DFT results

[r2SCAN+D3(BJ)-ATM] CaMg2CdO4 (space group Cmmm), +3% biaxial strain in the (001) plane, other dimensions held (remark: without LO-TO splitting): highest Γ-point phonon frequency = 550 cm-1
[DFT-r2SCAN] SrZn3Ag2 (space group P6/mmm): crystal density = 7.063 g/cm³, mean nearest-neighbor separation = 2.815 Å, unit-cell edge length a = 5.510 Å, length of lattice vector c = 4.466 Å, average distance from the Zn site to its 8 nearest neighbors = 2.748 Å
[DFT-HSE06] AgGeSb (space group F-43m), on the lattice of AgSnSb: DOS near E_F (about ±0.2 eV) = 0.173 states/eV per atom, average band velocity magnitude at E_F = 5.658 10⁵ m/s
[HSEsol] PbSn5Te6 (space group C2/m): calculated bandgap energy = 0.23 eV